Calculated properties

Task: estimate the r²SCAN result for an ordered alloy with Si on 1 of 8 N sites in AlN [P63mc] (wurtzite structure, neutral Al8N7Si cell of symmetry P3m1, in shear on (10-10) along [-12-10], other stresses relaxed).
Answer: distance between the Al-N neighbours that the load stretches most (at 0% shear strain) 1.953 Å, distance between the Al-N neighbours that the load stretches most (at 1.4% shear strain) 1.960 Å, distance between the Al-N neighbours that the load stretches most (at 3.5% shear strain) 1.970 Å, distance between the Al-N neighbours that the load stretches most (at 7% shear strain) 1.986 Å, distance between the Al-N neighbours that the load stretches most (at 10.5% shear strain) 2.001 Å and distance between the Al-N neighbours that the load stretches most (at 14% shear strain) 2.016 Å